Calculated properties

formula  case  method  remark  saturation coverage (until sites run out or further molecules gain over 0.6 eV less than the first) [molecules per nm²]
a-SiO2 with a surface OH coverage of 4.1 per nm²  inhibitor layer of benzotriazole (bound by benzotriazole + OH* → C6H4N3* + H2O), 1.45 nm² of surface per supercell  rev-vdW-DF2//r2SCAN+rVV10  r2SCAN+rVV10 missed its lab check on layers' densities and losses; one patch of a glass that a learned potential made; the full layer is unfavourable at 200 °C and 100 Pa; the slab has a lower form  2.1